At the harmonic transition-state theory on RPBE//rev-vdW-DF2 level, the reaction B2* → 2 B* on Al-terminated γ-TiAl(110) (remark: the saddle has no imaginary mode on a rigid slab; the barrier may be too low, as DFT didn't follow the whole path) shows a decadic logarithm of the forward rate coefficient in s⁻¹ at 200 °C of -3.9, a decadic logarithm of the forward rate coefficient in s⁻¹ at 300 °C of -0.9, a decadic logarithm of the forward rate coefficient in s⁻¹ at 400 °C of 1.2 and a 300 °C reverse rate constant per site at unit coverages, log10(k/s⁻¹) of 7.6.
At the harmonic transition-state theory on rev-vdW-DF2 level, bond cleavage in Ta(NH)Br3* yielding TaNBr3* + H* on ε-TaN(10-11) terminated by N atoms (remark: this method missed its lab check on barriers) shows a decadic logarithm of the forward rate coefficient in s⁻¹ at 200 °C of 8.3, a decadic logarithm of the forward rate coefficient in s⁻¹ at 300 °C of 9.1, a decadic logarithm of the forward rate coefficient in s⁻¹ at 400 °C of 9.7 and a 300 °C reverse rate constant per site at unit coverages, log10(k/s⁻¹) of -1.2.